{"compound": "lithium scandium oxide (LiScO2)", "space_group": "I41/amd, tetragonal", "method": "r2SCAN", "remark": "doubtful", "harmonic average of the effective mass of holes over crystal directions [m_0]": 1.415}
{"compound": "Na6Cl5Br", "space_group": "Cmmm, orthorhombic", "system": "-1.5% biaxial strain in (010), no Poisson relaxation", "method": "r2SCAN", "harmonic average of the effective mass of holes over crystal directions [m_0]": 1.376}
{"compound": "ZrGeO4", "space_group": "Pmn21, orthorhombic", "method": "MS2", "harmonic average of the effective mass of holes over crystal directions [m_0]": 1.826}
{"compound": "copper lead oxide (Cu2PbO2)", "space_group": "C2/c, monoclinic", "system": "[001], [010] shear strain component = +2.25%", "method": "PW91", "harmonic average of the effective mass of holes over crystal directions [m_0]": 1.470, "strain energy [meV/atom]": 0.277, "shear stress τ [GPa]": 0.271}
{"compound": "magnesium zinc telluride (MgZnTe2)", "space_group": "P3m1, trigonal", "system": "ε_biax = -1.2% in the (0001) plane", "method": "PBE+D3", "harmonic average of the effective mass of holes over crystal directions [m_0]": 0.310, "strain energy [meV/atom]": 2.348, "mean in-plane stress (negative in compression) [GPa]": -0.989}
{"compound": "indium gallium aluminum phosphide (InGa2Al3P6)", "space_group": "Cm, monoclinic", "method": "PBEsol+D3", "harmonic average of the effective mass of holes over crystal directions [m_0]": 0.285}
{"compound": "SnSiO4", "space_group": "P2, monoclinic", "system": "+2.4% biaxial strain in (100), no Poisson relaxation", "method": "vdW-DF-cx", "harmonic average of the effective mass of holes over crystal directions [m_0]": 3.734}
{"compound": "strontium hafnium titanium oxide (Sr3HfTi2O9)", "space_group": "P4/mmm, tetragonal", "system": "under uniaxial strain of +1.2% in the [001] direction", "method": "r2SCAN+rVV10", "harmonic average of the effective mass of holes over crystal directions [m_0]": 1.425}